formula  space group  theory  remark  result
Bi4CaS7  Cm  r2SCAN+rVV10 shifted to the HSE06 gap  -  computed absorption onset energy minus bandgap 0.16 eV; direct optical absorption onset E_onset at 10 μm⁻¹ 2.44 eV; direct optical absorption coefficient α at λ = 589 nm 1.4 per μm; η_max of an ideal 0.5 μm thick solar cell (direct transitions only) 22.2 %
Mg4GeSe6  Cc  r2SCAN+rVV10 shifted to the HSE06 gap  -  computed absorption onset energy minus bandgap 0.58 eV; direct optical absorption onset E_onset at 10 μm⁻¹ 3.74 eV; direct optical absorption coefficient α at λ = 589 nm 0.15 per μm; η_max of an ideal 0.5 μm thick solar cell (direct transitions only) 10.5 %
InPtAgO4  Imma  r2SCAN shifted to the HSE06 gap  -  computed absorption onset energy minus bandgap 0.73 eV; direct optical absorption onset E_onset at 10 μm⁻¹ 3.11 eV; direct optical absorption coefficient α at λ = 589 nm 0.00 per μm; η_max of an ideal 0.5 μm thick solar cell (direct transitions only) 7.0 %
Ba3SrTc2N6  P-3m1  r2SCAN shifted to the HSE06 gap  -  computed absorption onset energy minus bandgap 0.18 eV; direct optical absorption onset E_onset at 10 μm⁻¹ 3.98 eV; direct optical absorption coefficient α at λ = 589 nm 0.00 per μm; η_max of an ideal 0.5 μm thick solar cell (direct transitions only) 9.4 %
C20H14N2O8  P-1  r2SCAN+rVV10 shifted to the HSE06 gap  -  computed absorption onset energy minus bandgap 0.01 eV; direct optical absorption onset E_onset at 10 μm⁻¹ 3.63 eV; direct optical absorption coefficient α at λ = 589 nm 0.00 per μm; η_max of an ideal 0.5 μm thick solar cell (direct transitions only) 10.1 %
RbKTe5  Cm  r2SCAN+rVV10 shifted to the HSE06 gap  -  computed absorption onset energy minus bandgap 0.42 eV; direct optical absorption onset E_onset at 10 μm⁻¹ 1.21 eV; η_max of an ideal 0.5 μm thick solar cell (direct transitions only) 16.2 %
CoY6I10  P-1  r2SCAN+rVV10 shifted to the HSE06 gap  -  computed absorption onset energy minus bandgap 0.08 eV; direct optical absorption onset E_onset at 10 μm⁻¹ 1.88 eV; direct optical absorption coefficient α at λ = 589 nm 12 per μm; η_max of an ideal 0.5 μm thick solar cell (direct transitions only) 19.2 %
Al2CdTe3Se  P1  r2SCAN+rVV10 shifted to the HSE06 gap  -  computed absorption onset energy minus bandgap 0.09 eV; direct optical absorption onset E_onset at 10 μm⁻¹ 3.36 eV; direct optical absorption coefficient α at λ = 589 nm 0.00 per μm; η_max of an ideal 0.5 μm thick solar cell (direct transitions only) 9.3 %
UPb2Cs3S6  C2/m  r2SCAN+rVV10 shifted to the HSE06 gap  -  computed absorption onset energy minus bandgap 0.48 eV; direct optical absorption onset E_onset at 10 μm⁻¹ 3.12 eV; direct optical absorption coefficient α at λ = 589 nm 0.00 per μm; η_max of an ideal 0.5 μm thick solar cell (direct transitions only) 7.4 %
Fe5SbP6O24  P1  r2SCAN+U shifted to the HSE06 gap  -  computed absorption onset energy minus bandgap 0.52 eV; direct optical absorption onset E_onset at 10 μm⁻¹ 3.82 eV; direct optical absorption coefficient α at λ = 589 nm 0.00 per μm; η_max of an ideal 0.5 μm thick solar cell (direct transitions only) 2.4 %
V3Fe2O8  Cmc2_1  r2SCAN+U shifted to the HSE06 gap  -  computed absorption onset energy minus bandgap 0.00 eV; direct optical absorption onset E_onset at 10 μm⁻¹ 1.79 eV; direct optical absorption coefficient α at λ = 589 nm 12 per μm; η_max of an ideal 0.5 μm thick solar cell (direct transitions only) 28.5 %
PtK5O2Te  P4/mmm  r2SCAN+rVV10 shifted to the HSE06 gap  -  computed absorption onset energy minus bandgap 1.04 eV; direct optical absorption onset E_onset at 10 μm⁻¹ 4.24 eV; direct optical absorption coefficient α at λ = 589 nm 0.0060 per μm; η_max of an ideal 0.5 μm thick solar cell (direct transitions only) 6.5 %
AgSrP  I4_1md  r2SCAN shifted to the HSE06 gap  -  computed absorption onset energy minus bandgap 0.41 eV; direct optical absorption onset E_onset at 10 μm⁻¹ 1.96 eV; direct optical absorption coefficient α at λ = 589 nm 15 per μm; η_max of an ideal 0.5 μm thick solar cell (direct transitions only) 13.4 %
ordered GeTe0.2Se0.8  C2/m  r2SCAN shifted to the HSE06 gap  -  computed absorption onset energy minus bandgap 0.22 eV; direct optical absorption onset E_onset at 10 μm⁻¹ 0.93 eV; direct optical absorption coefficient α at λ = 589 nm 130 per μm; η_max of an ideal 0.5 μm thick solar cell (direct transitions only) 6.7 %
Pb2Cs3Br7  I4/mmm  r2SCAN shifted to the HSE06 gap + spin-orbit coupling  -  computed absorption onset energy minus bandgap 0.00 eV; direct optical absorption onset E_onset at 10 μm⁻¹ 2.97 eV; direct optical absorption coefficient α at λ = 589 nm 3.4 per μm; η_max of an ideal 0.5 μm thick solar cell (direct transitions only) 28.8 %
Sr2CoCmO6  P-1  r2SCAN+U shifted to the HSE06 gap  -  computed absorption onset energy minus bandgap 0.14 eV; direct optical absorption onset E_onset at 10 μm⁻¹ 1.56 eV; direct optical absorption coefficient α at λ = 589 nm 33 per μm; η_max of an ideal 0.5 μm thick solar cell (direct transitions only) 29.1 %
PuUSr2O6  P2_1/c  r2SCAN+U shifted to the HSE06 gap  -  computed absorption onset energy minus bandgap 0.15 eV; direct optical absorption onset E_onset at 10 μm⁻¹ 2.85 eV; direct optical absorption coefficient α at λ = 589 nm 0.00 per μm; η_max of an ideal 0.5 μm thick solar cell (direct transitions only) 10.5 %
BiLaNa2Te4  P2/m  r2SCAN shifted to the HSE06 gap + spin-orbit coupling  -  computed absorption onset energy minus bandgap 0.24 eV; direct optical absorption onset E_onset at 10 μm⁻¹ 1.90 eV; direct optical absorption coefficient α at λ = 589 nm 27 per μm; η_max of an ideal 0.5 μm thick solar cell (direct transitions only) 25.6 %
Tl2MnSiSe4  I-42m  r2SCAN+rVV10 shifted to the HSE06 gap  -  computed absorption onset energy minus bandgap 0.54 eV; direct optical absorption onset E_onset at 10 μm⁻¹ 2.54 eV; direct optical absorption coefficient α at λ = 589 nm 4.1 per μm; η_max of an ideal 0.5 μm thick solar cell (direct transitions only) 19.6 %
FeBr3  P1  r2SCAN+U+rVV10 shifted to the HSE06 gap  -  computed absorption onset energy minus bandgap 0.03 eV; direct optical absorption onset E_onset at 10 μm⁻¹ 2.81 eV; direct optical absorption coefficient α at λ = 589 nm 0.00 per μm; η_max of an ideal 0.5 μm thick solar cell (direct transitions only) 9.1 %
Sc2HoCs3Te6  C2/m  r2SCAN+rVV10 shifted to the HSE06 gap  4f levels left out  computed absorption onset energy minus bandgap 0.71 eV; direct optical absorption onset E_onset at 10 μm⁻¹ 2.48 eV; direct optical absorption coefficient α at λ = 589 nm 0.00 per μm; η_max of an ideal 0.5 μm thick solar cell (direct transitions only) 10.0 %
AgAl5Se8  C2  r2SCAN shifted to the HSE06 gap  -  computed absorption onset energy minus bandgap 0.58 eV; direct optical absorption onset E_onset at 10 μm⁻¹ 3.82 eV; direct optical absorption coefficient α at λ = 589 nm 0.00 per μm; η_max of an ideal 0.5 μm thick solar cell (direct transitions only) 8.6 %
Cu2Ca4SrN4  P4/ncc  r2SCAN shifted to the HSE06 gap  -  computed absorption onset energy minus bandgap 0.18 eV; direct optical absorption onset E_onset at 10 μm⁻¹ 2.47 eV; direct optical absorption coefficient α at λ = 589 nm 4.1 per μm; η_max of an ideal 0.5 μm thick solar cell (direct transitions only) 27.8 %
Ba2HfTiS6  R-3m  r2SCAN shifted to the HSE06 gap  -  computed absorption onset energy minus bandgap 0.51 eV; direct optical absorption onset E_onset at 10 μm⁻¹ 1.71 eV; direct optical absorption coefficient α at λ = 589 nm 28 per μm; η_max of an ideal 0.5 μm thick solar cell (direct transitions only) 17.1 %
PbZnCs2  Cmcm  r2SCAN shifted to the HSE06 gap + spin-orbit coupling  -  computed absorption onset energy minus bandgap 0.26 eV; direct optical absorption onset E_onset at 10 μm⁻¹ 1.23 eV; direct optical absorption coefficient α at λ = 589 nm 55 per μm; η_max of an ideal 0.5 μm thick solar cell (direct transitions only) 19.7 %
CuLi3At4  I-42m  r2SCAN shifted to the HSE06 gap + spin-orbit coupling  -  computed absorption onset energy minus bandgap 0.02 eV; direct optical absorption onset E_onset at 10 μm⁻¹ 3.97 eV; direct optical absorption coefficient α at λ = 589 nm 0.00 per μm; η_max of an ideal 0.5 μm thick solar cell (direct transitions only) 8.1 %
Bi3LaO4I4  Amm2  r2SCAN+rVV10 shifted to the HSE06 gap  -  computed absorption onset energy minus bandgap 0.33 eV; direct optical absorption onset E_onset at 10 μm⁻¹ 3.78 eV; direct optical absorption coefficient α at λ = 589 nm 0.00 per μm; η_max of an ideal 0.5 μm thick solar cell (direct transitions only) 6.2 %
CdLiFrO2  C2/m  r2SCAN shifted to the HSE06 gap  -  computed absorption onset energy minus bandgap 0.12 eV; direct optical absorption onset E_onset at 10 μm⁻¹ 3.81 eV; direct optical absorption coefficient α at λ = 589 nm 0.00 per μm; η_max of an ideal 0.5 μm thick solar cell (direct transitions only) 9.6 %
UOAt  P4/nmm  r2SCAN+rVV10 shifted to the HSE06 gap  -  computed absorption onset energy minus bandgap 0.22 eV; direct optical absorption onset E_onset at 10 μm⁻¹ 1.76 eV; direct optical absorption coefficient α at λ = 589 nm 15 per μm; η_max of an ideal 0.5 μm thick solar cell (direct transitions only) 24.9 %
calcium indium sulfide (CaIn2S4)  Cmcm  r2SCAN shifted to the HSE06 gap  -  computed absorption onset energy minus bandgap 0.40 eV; direct optical absorption onset E_onset at 10 μm⁻¹ 3.02 eV; direct optical absorption coefficient α at λ = 589 nm 1.1 per μm; η_max of an ideal 0.5 μm thick solar cell (direct transitions only) 16.8 %
ZrTl2I4Br2  C2/m  r2SCAN+rVV10 shifted to the HSE06 gap  -  computed absorption onset energy minus bandgap 0.24 eV; direct optical absorption onset E_onset at 10 μm⁻¹ 3.00 eV; direct optical absorption coefficient α at λ = 589 nm 0.00 per μm; η_max of an ideal 0.5 μm thick solar cell (direct transitions only) 7.6 %
CaAg2InCl8  P2/m  r2SCAN+rVV10 shifted to the HSE06 gap  -  computed absorption onset energy minus bandgap 0.04 eV; direct optical absorption onset E_onset at 10 μm⁻¹ 0.73 eV; direct optical absorption coefficient α at λ = 589 nm 9.1 per μm; η_max of an ideal 0.5 μm thick solar cell (direct transitions only) 19.2 %